Computed values

Compound	Space group	System	Method	Remark	Result
otherwise H-terminated 4H-SiC(0001) with bilayer steps	-	reaction CH3* → CH2* + H* (decomposition of an adsorbed fragment; the group's H moves to a surface C atom that is two bonds from its site) at two neighbouring atoms of a step's edge (C-CH3 and bare C), 2.62 nm² cell	HSE06-D3(BJ)//r2SCAN+rVV10	not checked against measurements	energy change of the reaction -0.27 eV
aluminum (111) surface, bare before adsorption, with 21.8 × 10¹⁴ F atoms/cm² adsorbed	-	0.83 nm² cell	r2SCAN+rVV10	a rebuilt layer, which a real surface needn't reach	nbb,broken per simulation cell 40
amorphous Si3N4 with 4.3 NH2 and 4.3 NH per 100 Å² of surface	-	reaction [C5HF6O2]* + RuO4 → [C5HF6O2]O2RuO2* at a full inhibitor layer of hexafluoroacetylacetone (enol) (bound by Hhfac + NH2* → C5HO2F6* + NH3; 1.7 per nm²), 1.16 nm² cell	rev-vdW-DF2//r2SCAN+rVV10	not checked against measurements; its edge-sharing tetrahedra may be unusually reactive; its electronic state is in doubt; one patch of a glass that a learned potential made; the slab has a lower form	reaction energy to the adsorbed products, relative to the separated reactants -0.79 eV
H_fcc/Ru(0001) at θ_H = 1	-	surface Ru atom (bonded to H and 9 Ru, and to O of the adsorbate; level with the adsorbate-free surface's top heavy atom; one of 3 alike) beside adsorbed atomic O, coverage 0.99 per nm²	r2SCAN+rVV10	at best metastable, as a reacted form is lower; a bond of the surface opens	internuclear distance of the ruthenium-hydrogen bond 1.88 Å; minimum bond distance r_min(Ru–Ru) 2.60 Å; longest Ru–Ru bond 2.74 Å; distance from surface Ru to the bonded O atom of the adsorbate 1.99 Å
dissociation of the gas-phase dimer (CuF)2 into two CuF monomers	-	-	ωB97M-V//ωB97X-D3(BJ)	not checked against measurements	D_0 1.77 eV
Si	P63/mmc	Zr substituting for Si at the I3-type (T2) stacking fault on the (0001) plane, charge 0	r2SCAN (VASP)	-	Bader charge on Zr at the site closest to the fault plane 1.4 e; minimum Zr–Si separation for the site nearest the fault plane 2.537 Å; distance of the Zr atom from its nominal position when occupying the site nearest the fault plane 0.91 Å; Q_Bader(Zr), far from the fault 1.3 e; shortest Zr–Si bond length far from the fault 2.550 Å; Zr off-site displacement (far from the fault plane) 1.05 Å
reduced-density amorphous InGaZnO4 (ρ = 5.53 g cm⁻³)	-	O atom (neighbours Ga at 1.84 Å (which has 4 O), Zn at 2.04 Å (5 O), In at 2.15 Å (5 O), In at 2.50 Å (5 O); 2.38 Å from the defect) at an O vacancy holding one H (charge +1; as H on metal; the missing O was bonded to 3 Ga and 1 Zn; nearest metals Ga at 2.1 Å, Zn at 2.2 Å, Ga at 2.4 Å, Ga at 2.5 Å and Ga at 3.1 Å)	r2SCAN ΔSCF	not checked against measurements; a learned potential made the glass; the structure isn't a minimum in HSE06; without the cell's charged background, about 0.2 eV higher per unit of positive charge	EB(O 1s) − ⟨EB(O 1s, defect-free film)⟩ 0.36 eV
isolated O⁰–Re⁰ atom pair	-	lowest electronic state found, spin-unrestricted	scalar-relativistic r2SCAN	-	number of spin-up minus spin-down electrons with the atoms 0.2 Å apart 1; number of spin-up minus spin-down electrons with the atoms 0.25 Å apart 1; number of spin-up minus spin-down electrons with the atoms 0.3 Å apart 1; number of spin-up minus spin-down electrons with the atoms 0.35 Å apart 1; number of spin-up minus spin-down electrons with the atoms 0.4 Å apart 1; number of spin-up minus spin-down electrons with the atoms 0.45 Å apart 1